Relaxed structures from a DFT study of a recoiling N atom in GaN (P63mc); wurtzite structure, bonded to 4 Ga, 192-atom cell at 0 K, away from that neighbour, 68° from pointing at a bonded neighbour, 107° from the c axis, on a line that passes 1.4 Å from the N atom 4.3 Å ahead

They can include metastable forms, forms that only their symmetry keeps from distorting, and reference structures, such as a clean host or a free molecule. Many lattices were held, and may come from another functional. Learned potentials proposed many of the starting structures, and made any amorphous part.

A supercell after a recoil (96 Ga and 96 N atoms), relaxed in r2SCAN:
192
Lattice="4.7818 8.2823 -10.3832 -4.7818 -8.2823 -10.3832 -4.7818 13.8038 0" pbc="T T T"
N 0.062 1.883 -18.828
N -1.491 4.622 -18.817
N -3.151 7.379 -18.822
N -4.749 10.148 -18.824
N -3.16 12.895 -18.824
Ga -1.553 0.959 -18.188
Ga -3.104 3.698 -18.173
Ga 0.107 3.719 -18.181
Ga -1.57 6.46 -18.169
Ga -3.161 9.217 -18.185
Ga -4.755 11.985 -18.18
N -1.552 0.96 -16.247
N -3.132 3.702 -16.223
N 0.06 3.699 -16.232
N -4.744 6.46 -16.218
N -1.556 6.453 -16.219
N -6.339 9.223 -16.228
N -3.145 9.215 -16.232
N 0.037 9.219 -16.218
N -4.748 11.985 -16.227
N -1.551 11.975 -16.227
N -3.151 14.735 -16.226
Ga -1.585 -0.887 -15.64
Ga 0.045 1.849 -15.581
Ga -3.147 1.864 -15.582
Ga -4.729 4.621 -15.57
Ga -1.545 4.614 -15.58
Ga 1.632 4.62 -15.556
Ga -6.329 7.39 -15.564
Ga -3.152 7.377 -15.581
Ga 0.032 7.382 -15.582
Ga -4.741 10.134 -15.601
Ga -1.56 10.139 -15.577
Ga -3.139 12.896 -15.589
N -1.638 -0.85 -13.723
N -4.724 10.134 -13.655
N -3.139 -3.651 -13.615
N -4.773 -0.89 -13.631
N -3.173 1.878 -13.631
N 0.033 1.852 -13.627
N -4.75 4.629 -13.619
N -1.552 4.609 -13.63
N 1.622 4.62 -13.617
N -6.331 7.406 -13.606
N -3.145 7.369 -13.631
N 0.038 7.382 -13.631
N -1.554 10.141 -13.624
N 1.633 10.143 -13.624
N -3.137 12.895 -13.644
N 0.046 12.9 -13.629
N -1.572 15.65 -13.616
Ga -4.81 12.022 -13.122
Ga -3.167 -1.796 -13.005
Ga -1.58 0.949 -12.99
Ga -4.76 0.951 -12.984
Ga -6.356 3.709 -12.995
Ga -3.158 3.711 -12.983
Ga 0.035 3.689 -12.978
Ga -7.927 6.464 -13.005
Ga -4.745 6.467 -12.984
Ga -1.554 6.451 -12.993
Ga 1.632 6.466 -12.994
Ga -3.147 9.212 -12.991
Ga 0.036 9.227 -12.981
Ga -6.309 9.261 -12.973
Ga -1.551 11.983 -12.979
Ga -3.17 14.716 -12.965
Ga 0.026 14.737 -12.98
Ga -1.559 17.499 -13.002
N -5.259 12.18 -11.364
N -4.707 -4.58 -11.017
N -6.394 -1.824 -11.032
N -3.314 -1.8 -11.031
N -4.782 0.958 -11.025
N -1.642 1.063 -11.04
N -6.352 3.708 -11.034
N -3.175 3.743 -11.03
N 0.045 3.677 -11.028
N -1.528 6.42 -11.038
N -7.93 6.455 -11.043
N -4.749 6.466 -11.024
N 1.637 6.46 -11.036
N -3.075 9.125 -11.043
N -6.311 9.223 -10.989
N 0.059 9.214 -11.029
N 3.242 9.22 -11.036
N -1.427 11.973 -11.038
N 1.692 11.977 -11.032
N -3.147 14.722 -11.013
N 0.025 14.744 -11.026
N -1.562 17.505 -11.043
N 0.032 20.267 -11.048
Ga -3.119 -3.621 -10.485
Ga -4.729 -6.43 -10.402
Ga -6.305 -3.656 -10.389
Ga -4.848 -0.874 -10.38
Ga -1.78 -0.76 -10.428
Ga 0.024 1.83 -10.387
Ga -6.372 1.871 -10.395
Ga -3.217 1.925 -10.382
Ga -7.942 4.619 -10.398
Ga -4.765 4.632 -10.388
Ga -1.545 4.592 -10.391
Ga 1.626 4.617 -10.402
Ga -3.117 7.318 -10.39
Ga -6.349 7.364 -10.392
Ga 0.04 7.376 -10.396
Ga 3.227 7.382 -10.397
Ga -1.537 10.142 -10.392
Ga 1.649 10.139 -10.399
Ga 0.118 12.908 -10.385
Ga -1.562 15.675 -10.389
Ga 1.601 15.678 -10.397
Ga 0.02 18.432 -10.399
Ga -4.64 9.947 -10.274
N -4.347 11.771 -10.316
Ga -2.92 12.939 -10.269
N -1.619 -0.896 -8.483
N -4.763 -0.908 -8.426
N 0.036 1.84 -8.428
N -6.349 1.857 -8.438
N -3.172 1.871 -8.426
N -4.758 4.62 -8.431
N -1.554 4.601 -8.434
N 1.627 4.613 -8.445
N -3.139 7.344 -8.432
N -6.366 7.36 -8.434
N 0.032 7.38 -8.441
N 3.223 7.393 -8.439
N -1.559 10.144 -8.428
N 1.638 10.148 -8.443
N 0.103 12.904 -8.428
N -1.544 15.68 -8.434
N -4.761 9.992 -8.321
N -3.004 12.964 -8.318
Ga -4.696 11.964 -8.101
Ga -3.165 -1.804 -7.792
Ga -1.572 0.942 -7.792
Ga -4.757 0.952 -7.784
Ga -6.349 3.697 -7.793
Ga -3.157 3.707 -7.786
Ga 0.038 3.689 -7.794
Ga -7.944 6.44 -7.787
Ga -1.548 6.439 -7.794
Ga -4.744 6.457 -7.789
Ga 1.62 6.453 -7.814
Ga 0.04 9.223 -7.797
Ga 0.037 14.745 -7.792
Ga -3.131 14.773 -7.752
Ga -1.559 17.508 -7.801
Ga -6.355 9.164 -7.741
Ga -3.114 9.171 -7.749
Ga -1.481 11.979 -7.743
N -4.737 11.98 -5.955
N -3.153 -1.837 -5.855
N 1.612 6.451 -5.865
N -1.559 0.937 -5.842
N -3.147 3.698 -5.833
N 0.043 3.696 -5.836
N -1.559 6.449 -5.838
N -4.749 6.457 -5.837
N -6.363 9.207 -5.813
N -3.13 9.202 -5.809
N 0.046 9.219 -5.842
N -1.524 11.966 -5.803
N -3.142 14.762 -5.805
Ga -4.736 10.168 -5.259
Ga -3.161 12.886 -5.255
Ga -1.517 -0.92 -5.249
Ga -3.147 1.857 -5.195
Ga 0.038 1.857 -5.196
Ga -4.741 4.614 -5.196
Ga -1.549 4.612 -5.197
Ga 1.636 4.621 -5.199
Ga -6.343 7.359 -5.181
Ga -3.15 7.366 -5.187
Ga 0.029 7.38 -5.203
Ga -1.543 10.131 -5.178
N -1.56 -0.903 -3.276
N -4.756 10.142 -3.28
N -3.16 12.907 -3.272
N 0.035 1.866 -3.237
N -1.547 4.62 -3.24
N -3.165 7.373 -3.238
N -1.57 10.145 -3.231
Ga -1.557 0.934 -2.612
Ga -3.142 3.703 -2.602
Ga 0.046 3.705 -2.614
Ga -1.571 6.462 -2.606
Ga -3.17 9.221 -2.62
Ga -4.751 11.982 -2.63
N -3.174 9.229 -0.657
